DFT results

At the SevenNet-0 (machine-learned potential) level, tetragonal Fe5GaZn2 (P4/mmm) shows a bulk modulus B of 157 GPa.
At the SevenNet-0 (machine-learned potential) level, orthorhombic Cs2AuAs (Cmcm) shows a bulk modulus B of 12 GPa.
According to DFT (PBEsol), tetragonal Y2RuZnC (P4/mmm) has a bulk modulus B of 119 GPa.
According to MEAM (force field), orthorhombic MnNi (Cmmm) has a bulk modulus B of 162 GPa.
According to SevenNet-0 (machine-learned potential), rhombohedral YSc2Al2N5 (R3m) has a bulk modulus B of 226 GPa.
According to DFT (PBEsol), KGaPbS4 (I-4) (on the lattice of KGaSnS4) has a bulk modulus B of 19 GPa.
At the SevenNet-l3i5 (machine-learned potential) level, rhombohedral Zr2Ru3Ni (R-3m) shows a bulk modulus B of 189 GPa.
According to MACE-MPA-0 (machine-learned potential), Ti5C4 (I4/m) has a bulk modulus B of 230 GPa.